When a t-HfO<sub>2</sub> (101) slab in vacuum (P42/nmc, 5 cation layers) (Miller indices referred to a 3.6 × 3.6 × 5.2 Å cell, 4 HF adsorbed per 45 Å² surface cell on each side) is calculated with r²SCAN+rVV10 (remark: not checked against measurements; it may have no barrier to the lower form; sensitive to the arrangement of H; only metastable), the interlayer spacing between cation layers 1 and 2 (numbered from the surface with the higher vacuum level) is 2.983 angstrom, the interlayer spacing between cation layers 2 and 3 (numbered from the surface with the higher vacuum level) is 2.959 angstrom, the interlayer spacing between cation layers 3 and 4 (numbered from the surface with the higher vacuum level) is 2.962 angstrom and the interlayer spacing between cation layers 4 and 5 (numbered from the surface with the higher vacuum level) is 2.984 angstrom.
When a free-standing (100) film of 8 cation layers cut from tetragonal (P42/nmc) Hf0.5Zr0.5O2 (indexed on a 3.6 × 3.6 × 5.2 Å cell, Hf and Zr in alternate planes, with 1 H2O taken up on each face per 37 Å² cell) is calculated with r²SCAN+rVV10 (remark: not checked against measurements; it may have no barrier to the lower form; sensitive to the arrangement of H; only metastable), the interlayer spacing between cation layers 1 and 2 (numbered from the surface with the higher vacuum level) is 1.636 angstrom, the interlayer spacing between cation layers 2 and 3 (numbered from the surface with the higher vacuum level) is 1.871 angstrom, the interlayer spacing between cation layers 3 and 4 (numbered from the surface with the higher vacuum level) is 1.770 angstrom, the interlayer spacing between cation layers 4 and 5 (numbered from the surface with the higher vacuum level) is 1.833 angstrom, the interlayer spacing between cation layers 5 and 6 (numbered from the surface with the higher vacuum level) is 1.701 angstrom and the interlayer spacing between cation layers 6 and 7 (numbered from the surface with the higher vacuum level) is 2.011 angstrom.